Q: What does r²SCAN give for Al₂Mg₅Sr (103) in Immm, #71?
A: The surface energy is 0.74 J/m².

Task: estimate the r²SCAN result for HfO₅Sc₂ in Pnma, #62 (remark: without LO-TO splitting).
Answer: highest zone-center phonon 729 cm⁻¹

Q: What does r²SCAN give for AlRhO3 in P63/mmc?
A: The shear modulus is 116 GPa and the Young's modulus is 301 GPa.

Task: estimate the strained cells' levels (r2SCAN, without spin-orbit coupling) result for Bi₂Sr₂Te₅ in P3̄m1, #164.
Answer: electrons' deformation potential 3.2 eV

Q: What does PBEsol, with HSE06's band energies give for Sr2SnSe2S2 in Ama2?
A: The acoustic phonons' share of the electrons' resistance, to the nearest 5% is 5 %, the momentum relaxation time of electrons is 14 fs, the electron mobility from full matrix elements, along the best axis is 72 cm²/(V s), the size of the Seebeck coefficient with 10¹⁸ electrons per cm³, by that model is 350 μV/K, the electrons' density-of-states mass on HSE06's bands is 0.39 mₑ and the acoustic phonons' share of the holes' resistance, to the nearest 5% is 5 %.

Task: estimate the r²SCAN result for AlCu₂InS₃Te in P1, #1.
Answer: formation energy -0.67 eV per atom

Q: What does r²SCAN give for BaSc2F8 in C2/m?
A: The formation energy is -4.26 eV per atom.

Task: estimate the r2SCAN+rVV10 result for Sr(SH)I in P63mc.
Answer: formation energy -1.42 eV per atom

Q: What does r²SCAN give for Ag₃Cd₂ (051) in Fdd2, #43?
A: The surface energy is 0.90 J/m².

Q: What does r²SCAN give for F₆NiOs in R3̄, #148?
A: The formation energy is -2.00 eV per atom.

Q: What does r²SCAN give for the (0001) surface of VFe6Ge in R-3m?
A: The surface energy is 2.06 J/m².

Q: What does r2SCAN+rVV10 give for Zn3In2S6 in P3m1?
A: The formation energy is -0.81 eV per atom.